Calculated properties

At the r2SCAN meta-GGA level, the (101) surface plane of PdTl2 [I4/mcm] (slab thickness = 6.5 Å) shows a D(E) averaged from about 0.2 eV below to about 0.2 eV above E_F of 0.477 states/eV per atom. According to WC, the (110) surface plane of Zr2Ni2In [Cmmm] (slab thickness = 11.3 Å) has a D(E) averaged from about 0.2 eV below to about 0.2 eV above E_F of 0.856 states/eV per atom. According to HSE06 hybrid DFT, the (010) surface plane of gallium [Cmcm] (slab thickness = 12.0 Å) has a D(E) averaged from about 0.2 eV below to about 0.2 eV above E_F of 0.368 states/eV per atom. According to HSE06 hybrid DFT, the (101) surface plane of CaTaGe [P4/nmm] (slab thickness = 7.2 Å) has a D(E) averaged from about 0.2 eV below to about 0.2 eV above E_F of 0.347 states/eV per atom. According to GGA-PBEsol, the (100) surface of SrCu2As2 [P4/nmm] (4.2 Å film) has a D(E) averaged from about 0.2 eV below to about 0.2 eV above E_F of 0.421 states/eV per atom. At the DFT-LDA level, the (001) surface plane of Sc3Se [Cmcm] (slab thickness = 8.5 Å) shows a D(E) averaged from about 0.2 eV below to about 0.2 eV above E_F of 1.337 states/eV per atom. At the r2SCAN+rVV10 level, La2RhSn4 [Amm2] shows a D(E) averaged from about 0.2 eV below to about 0.2 eV above E_F of 0.497 states/eV per atom. According to r2SCAN meta-GGA, the (0001) surface of La8Ir3 [R-3] (8.1 Å film) has a D(E) averaged from about 0.2 eV below to about 0.2 eV above E_F of 0.784 states/eV per atom. At the DFT-LDA level, CoAuAgSn2 [P3m1] shows a D(E) averaged from about 0.2 eV below to about 0.2 eV above E_F of 0.453 states/eV per atom and a maximum local spin moment of 0.002 Bohr magnetons. At the MS-PBEl level, AuAg2Sn4 [C2/m] shows a D(E) averaged from about 0.2 eV below to about 0.2 eV above E_F of 0.370 states/eV per atom. At the mBEEF level, vanadium monoxide [P4/nmm] shows a D(E) averaged from about 0.2 eV below to about 0.2 eV above E_F of 0.648 states/eV per atom and a mean Fermi speed of 3.849 10⁵ m/s. At the r2SCAN+SOC level, the (010) surface plane of PtPdIn [C2/m] (slab thickness = 4.1 Å) (remark: doubtful) shows a D(E) averaged from about 0.2 eV below to about 0.2 eV above E_F of 0.676 states/eV per atom.